Calculated properties

| Crystal | Symmetry | System | Method | Remark | Substitution energy E_sub [eV] |
|---|---|---|---|---|---|
| La₄Te₇ | Cmm2 | Se(Te) (5-fold site), site fraction 1/21 | r2SCAN meta-GGA | - | -0.5 |
| chalcopyrite CdGeP₂ | I-42d | Ti(Cd), site fraction 1/8 | TM | doubtful: it includes the strain energy of another functional's geometry | -0.1 |
| stannite Cu₂HgSe₄Sn | - | Hf(Sn), site fraction 1/4 | r2SCAN meta-GGA | - | -2.1 |
| GaAl2C | P63/mmc | Sn substituting for Al, 1 in 36 | r²SCAN+D3(BJ) | doubtful | 1.8 |
| Al₄Ga₃P₇ | Imm2 | Zn(Al) (site 1 of 2), site fraction 1/8 | r²SCAN+SOC | - | 1.7 |
| Cd₂O₄Sn | Pbam | P(O) (5-fold site), site fraction 1/16 | optB86b-vdW | doubtful: it includes the strain energy of another functional's geometry | 4.9 |
| BiN₂STi₄ | P-6m2 | Sn(Ti) (site 1 of 2), site fraction 1/16 | AM05 | doubtful: it includes the strain energy of another functional's geometry | 6.1 |
| Al₂In₂PSb₃ | P1 | As(Sb) (site 1 of 3), site fraction 1/12 | DFT-LDA | - | -0.3 |